Computed values

When CaLa4P5 (Immm) is calculated with r2SCAN+rVV10, the Im ε_inter at ħω = 0.5 eV is 16, the Im ε_inter at ħω = 0.75 eV is 4.6, the Im ε_inter at ħω = 1 eV is 5.5, the Im ε_inter at ħω = 1.25 eV is 6.7, the Im ε_inter at ħω = 1.5 eV is 7.1 and the Im ε_inter at ħω = 2 eV is 5.6. When tetragonal BaMg8Al4 intermetallic (I4/mmm) is calculated with DFT (r2SCAN), the Im ε_inter at ħω = 0.5 eV is 100, the Im ε_inter at ħω = 0.75 eV is 78, the Im ε_inter at ħω = 1 eV is 60, the Im ε_inter at ħω = 1.25 eV is 49, the Im ε_inter at ħω = 1.5 eV is 40 and the Im ε_inter at ħω = 2 eV is 23. When cubic barium rhodium zirconium oxide Ba2RhZrO6 (Fm-3m) is calculated with DFT (r2SCAN), the Im ε_inter at ħω = 0.5 eV is 0.95, the Im ε_inter at ħω = 0.75 eV is 0.19, the Im ε_inter at ħω = 1 eV is 0.05, the Im ε_inter at ħω = 1.25 eV is 0.04, the Im ε_inter at ħω = 1.5 eV is 0.15 and the Im ε_inter at ħω = 2 eV is 1.4. We ran DFT (r2SCAN) on Mg2HfZn6 (Immm) and found that its Im ε_inter at ħω = 0.5 eV is 77, its Im ε_inter at ħω = 0.75 eV is 68, its Im ε_inter at ħω = 1 eV is 59, its Im ε_inter at ħω = 1.25 eV is 45, its Im ε_inter at ħω = 1.5 eV is 32 and its Im ε_inter at ħω = 2 eV is 22. We ran DFT (r2SCAN) on cubic titanium cobalt ruthenium germanide TiCoRuGe (F-43m) and found that its Im ε_inter at ħω = 3 eV is 27 and its Im ε_inter at ħω = 5 eV is 13. We ran DFT (r2SCAN) on tetragonal LaYMg2 intermetallic (P4/mmm) and found that its Im ε_inter at ħω = 0.5 eV is 54, its Im ε_inter at ħω = 0.75 eV is 35, its Im ε_inter at ħω = 1 eV is 37, its Im ε_inter at ħω = 1.25 eV is 30, its Im ε_inter at ħω = 1.5 eV is 28 and its Im ε_inter at ħω = 2 eV is 17. When ScGa6 (P4/nbm) is calculated with DFT (r2SCAN), the Im ε_inter at ħω = 0.5 eV is 53, the Im ε_inter at ħω = 0.75 eV is 40, the Im ε_inter at ħω = 1 eV is 47, the Im ε_inter at ħω = 1.25 eV is 55, the Im ε_inter at ħω = 1.5 eV is 49 and the Im ε_inter at ħω = 2 eV is 37. We ran DFT (r2SCAN) on orthorhombic Ca3InGa intermetallic (Cmcm) and found that its Im ε_inter at ħω = 3 eV is 6.1 and its Im ε_inter at ħω = 5 eV is 4.4.